Relaxed structures from a DFT study of these cases:
- solid Dy(C11H24N3)(C5H5)2 (C11H24N3 has SMILES CC(C)[N-]C(=NC(C)(C)C)NC(C)C); molecular crystal
- gaseous Dy(C11H24N3)(C5H5)2 (C11H24N3 has SMILES CC(C)[N-]C(=NC(C)(C)C)NC(C)C)

They can include metastable forms, forms that only their symmetry keeps from distorting, and reference structures, such as a clean host or a free molecule. Many lattices were held, and may come from another functional.

The crystal (Dy(C11H24N3)(C5H5)2), relaxed in rev-vdW-DF2 with the lattice free:
{"group": "Pbca", "cell": {"a": 10.908, "b": 14.894, "c": 25.959}, "sites": [["C", "8c", 0.0145, 0.74, 0.974], ["C", "8c", 0.0171, 0.207, 0.2215], ["C", "8c", 0.0254, 0.0496, 0.7815], ["C", "8c", 0.0307, 0.2302, 0.6809], ["C", "8c", 0.0558, 0.1153, 0.9857], ["C", "8c", 0.069, 0.178, 0.0321], ["C", "8c", 0.0698, 0.6393, 0.6487], ["C", "8c", 0.0706, 0.5466, 0.6751], ["C", "8c", 0.0855, 0.6897, 0.8282], ["C", "8c", 0.0878, 0.5051, 0.0626], ["C", "8c", 0.0903, 0.06, 0.1], ["C", "8c", 0.1077, 0.7086, 0.2623], ["C", "8c", 0.1429, 0.1407, 0.3614], ["C", "8c", 0.1665, 0.6471, 0.1044], ["C", "8c", 0.1706, 0.7268, 0.7927], ["C", "8c", 0.1749, 0.0502, 0.3509], ["C", "8c", 0.1848, 0.1619, 0.4117], ["C", "8c", 0.1935, 0.572, 0.0658], ["C", "8c", 0.1969, 0.5286, 0.6999], ["C", "8c", 0.2353, 0.015, 0.3951], ["C", "8c", 0.2413, 0.0839, 0.4327], ["Dy", "8c", 0.1124, 0.6393, 0.3571], ["H", "8c", 0.0021, 0.539, 0.0516], ["H", "8c", 0.0068, 0.695, 0.9405], ["H", "8c", 0.0069, 0.1045, 0.7542], ["H", "8c", 0.0097, 0.2013, 0.4913], ["H", "8c", 0.0226, 0.1538, 0.8663], ["H", "8c", 0.0258, 0.5142, 0.2598], ["H", "8c", 0.0402, 0.5935, 0.5189], ["H", "8c", 0.0718, 0.0265, 0.6005], ["H", "8c", 0.0831, 0.1499, 0.95], ["H", "8c", 0.0893, 0.6884, 0.091], ["H", "8c", 0.0895, 0.1652, 0.2376], ["H", "8c", 0.0943, 0.1858, 0.3354], ["H", "8c", 0.0945, 0.6919, 0.6767], ["H", "8c", 0.105, 0.6379, 0.8567], ["H", "8c", 0.1075, 0.0478, 0.5341], ["H", "8c", 0.1112, 0.7386, 0.4776], ["H", "8c", 0.1126, 0.0547, 0.9898], ["H", "8c", 0.1153, 0.2158, 0.6601], ["H", "8c", 0.1175, 0.0598, 0.7981], ["H", "8c", 0.1341, 0.6443, 0.616], ["H", "8c", 0.141, 0.6185, 0.1421], ["H", "8c", 0.1477, 0.6683, 0.2314], ["H", "8c", 0.1546, 0.0134, 0.3156], ["H", "8c", 0.1649, 0.2037, 0.0329], ["H", "8c", 0.1751, 0.2266, 0.4309], ["H", "8c", 0.199, 0.0392, 0.2169], ["H", "8c", 0.207, 0.6016, 0.0272], ["H", "8c", 0.2138, 0.578, 0.7306], ["H", "8c", 0.217, 0.5784, 0.4707], ["H", "8c", 0.2172, 0.5372, 0.5986], ["H", "8c", 0.226, 0.0335, 0.6726], ["H", "8c", 0.2275, 0.0525, 0.8993], ["H", "8c", 0.2327, 0.2094, 0.7893], ["H", "8c", 0.247, 0.6907, 0.1098], ["N", "8c", 0.0292, 0.0253, 0.1405], ["N", "8c", 0.0382, 0.1349, 0.0808], ["N", "8c", 0.1953, 0.0207, 0.0799]]}

A free molecule (21 C, 1 Dy, 34 H and 3 N atoms), relaxed in rev-vdW-DF2:
59
pbc="F F F"
H 0.244 2.614 1.107
H 2.387 0.035 1.81
H 3.191 0.921 3.136
H 3.033 1.671 1.523
H 2.023 3.044 4.102
H 1.795 3.717 2.472
H 0.383 3.468 3.542
H -1.492 0.585 3.101
H -1.602 -0.884 4.115
H -2.443 -0.81 2.542
H -1.271 -2.942 1.736
H -0.493 -3.059 3.336
H 0.508 -3.063 1.858
H 1.657 3.11 -0.187
H 1.62 3.567 -1.898
H 2.219 1.956 -1.415
H -0.924 4.084 -1.679
H -0.974 3.551 0.012
H -2.03 2.773 -1.182
H -0.004 2.689 -3.504
H -1.125 1.376 -3.05
H 0.63 1.053 -3.178
H 0.748 1.015 3.479
H 0.597 -0.875 3
H -3.254 -1.615 0.567
H -2.51 -3.905 -0.668
H -3.257 0.358 -1.261
H -2.077 -3.337 -3.27
H -2.539 -0.71 -3.643
H 0.381 -3.912 -3.127
H 1.187 -4.199 -0.571
H 1.231 -1.511 -4.013
H 2.551 -1.971 0.127
H 2.591 -0.318 -1.997
N 0.231 1.705 1.559
N -0.126 -0.62 1.021
N -0.166 0.885 -0.662
C 2.529 1.028 2.262
C 1.352 3.049 3.231
C -1.528 -0.514 3.079
C -0.392 -2.634 2.326
C 1.465 2.729 -1.2
C -1.027 3.2 -1.031
C -0.123 1.797 -2.87
C 1.187 1.635 2.679
C -0.295 -1.107 2.382
C 0.046 2.145 -1.38
C -0.006 0.671 0.661
C -2.992 -1.721 -0.483
C -2.596 -2.923 -1.132
C -3.002 -0.683 -1.448
C -2.373 -2.627 -2.501
C -2.613 -1.242 -2.696
C 0.942 -3.181 -2.55
C 1.366 -3.33 -1.205
C 1.387 -1.916 -3.013
C 2.091 -2.164 -0.84
C 2.104 -1.29 -1.955
Dy -0.438 -1.366 -1.154

A free molecule (21 C, 1 Dy, 34 H and 3 N atoms), relaxed in rev-vdW-DF2:
59
pbc="F F F"
H 0.631 1.539 2.301
H 1.591 2.516 -0.862
H 2.676 3.797 -0.252
H 0.973 3.735 0.282
H 1.624 3.613 2.76
H 2.826 2.401 3.294
H 3.328 3.777 2.278
H 3.017 -0.681 1.413
H 4.275 -1.184 0.247
H 2.77 -2.132 0.41
H 2.258 -1.884 -2.113
H 3.808 -1.018 -2.272
H 2.298 -0.257 -2.845
H -1.863 2.684 0.555
H -0.832 2.841 1.994
H -2.591 2.766 2.184
H -1.488 -0.747 3.174
H -2.258 0.737 3.809
H -0.505 0.682 3.542
H -3.895 0.711 1.967
H -3.162 -0.768 1.29
H -3.371 0.68 0.261
H 3.185 1.699 0.943
H 3.028 0.72 -0.707
H -2.222 -2.951 1.392
H 0.471 -2.942 1.404
H -3.05 -3.685 -1.075
H 1.317 -3.743 -1.033
H -0.857 -4.173 -2.574
H -2.639 -2.21 -3.694
H -0.207 -1.229 -4.332
H -3.891 -0.4 -2.138
H 0.046 1.195 -3.157
H -2.225 1.712 -1.811
N 1.217 1.237 1.528
N 1.089 -0.111 -0.47
N -0.796 0.2 0.739
C 1.85 3.122 0.02
C 2.523 3.05 2.458
C 3.188 -1.113 0.415
C 2.736 -0.891 -2.059
C -1.744 2.367 1.603
C -1.475 0.353 3.136
C -3.125 0.333 1.277
C 2.253 2.231 1.198
C 2.522 -0.266 -0.678
C -1.725 0.825 1.687
C 0.52 0.468 0.604
C -1.581 -3.199 0.548
C -0.163 -3.209 0.56
C -2.016 -3.586 -0.747
C 0.28 -3.611 -0.727
C -0.863 -3.843 -1.536
C -2.232 -1.252 -3.374
C -0.95 -0.739 -3.704
C -2.886 -0.304 -2.548
C -0.821 0.54 -3.095
C -2.014 0.808 -2.381
Dy -0.856 -1.217 -1.09

A free molecule (21 C, 1 Dy, 34 H and 3 N atoms), relaxed in rev-vdW-DF2:
59
pbc="F F F"
H 1.237 2.459 0.734
H 2.378 -0.621 1.697
H 3.546 0.055 2.867
H 3.537 0.63 1.177
H 3.178 3.077 1.887
H 1.862 3.472 3.033
H 3.288 2.552 3.583
H -0.937 1.437 3.044
H -1.481 0.233 4.248
H -2.364 0.431 2.71
H -2.101 -2.055 2.16
H -1.286 -2.269 3.731
H -0.48 -2.804 2.231
H 2.646 0.855 -1.739
H 2.624 2.265 -0.659
H 2.615 2.507 -2.414
H -1.012 3.163 -1.487
H 0.446 3.924 -2.185
H 0.336 3.639 -0.437
H 0.666 2.09 -3.834
H -0.804 1.325 -3.171
H 0.712 0.385 -3.31
H 1.332 1.063 3.28
H 0.48 -0.684 3.067
H -2.91 -0.197 -3.442
H -3.01 1.354 -1.224
H -3.375 -2.743 -2.694
H -3.555 -0.235 0.876
H -3.766 -2.778 -0.026
H -1.234 -4.073 -2.665
H -0.48 -4.404 -0.098
H 0.399 -2.247 -3.791
H 1.635 -2.782 0.365
H 2.182 -1.456 -1.913
N 0.939 1.674 1.305
N -0.262 -0.409 1.098
N 0.101 0.805 -0.771
C 2.898 0.297 2.011
C 2.593 2.701 2.744
C -1.364 0.431 3.17
C -1.124 -2.026 2.67
C 2.231 1.865 -1.605
C 0.085 3.215 -1.422
C 0.292 1.379 -3.082
C 1.895 1.39 2.39
C -0.484 -0.644 2.517
C 0.688 1.813 -1.659
C 0.279 0.701 0.563
C -3.09 -0.541 -2.423
C -3.155 0.276 -1.262
C -3.338 -1.881 -2.032
C -3.433 -0.562 -0.154
C -3.539 -1.899 -0.628
C -0.419 -3.551 -2.167
C -0.023 -3.724 -0.816
C 0.436 -2.586 -2.757
C 1.094 -2.878 -0.575
C 1.377 -2.175 -1.771
Dy -0.981 -1.239 -0.946
